Task: estimate the HSE06 result for the (1 0 0) face of GaInNSb in Pmn2_1 (9.6 Å thick) (remark: doubtful: it includes the strain energy of another functional's geometry).
Answer: surface energy 0.22 J/m^2